Calculated properties

When an H atom (neighbours In at 1.82 Å (which has 4 O), In at 1.96 Å (5 O); nearest O at 2.52 and 2.53 Å) at interstitial H (charge -1; as H on metal; nearest metals In at 1.8 Å, In at 2.0 Å, Ga at 2.7 Å, Zn at 2.7 Å and Zn at 3.0 Å) in non-crystalline InGaZnO<sub>4</sub> is calculated with LAK on r²SCAN geometries (remark: such values missed their lab check, which had only other elements; a learned potential made the glass; usually not the lowest form at this charge; includes a lasting rearrangement of the glass), the ²H quadrupole coupling constant C_Q is 0.062 MHz and the EFG tensor asymmetry is 0.25.